{"compound": "Eu1 Ru2 Si2", "space_group": "I4/mmm", "method": "DFT-PBEsol", "magnetic moment per atom [Bohr magnetons per atom]": 1.37}
{"compound": "Mg4Co", "space_group": "C2/c", "system": "(001) surface, 11.7 Å film", "method": "HISS", "magnetic moment per atom [Bohr magnetons per atom]": 0.34}